compound  space group  theory  K_0 [GPa]
Ba3Nb2O7  I4/mmm, No. 139  r2SCAN  142
MnInAlS4  Pnma, No. 62  r2SCAN  71
IrSbS  Pca21, No. 29  r2SCAN  153
MgMn2Rh2O8  Imm2, No. 44  r2SCAN+U  141
molybdenum borocarbide  Cmcm, No. 63  r2SCAN  333
Ni3RhGa4  R3  PBEsol  172
Tl2Ag2GeTe4  Fmm2, No. 42  r2SCAN+rVV10  32
SrSi4O9  P321, No. 150  r2SCAN  120
Sr3SbBO3  P63/mmc  r2SCAN+rVV10  59
Mn3P  I-4  r2SCAN  76
Re3Rh  P63/mmc, No. 194  r2SCAN  355
CdAl5O8  F-43m, No. 216  r2SCAN  193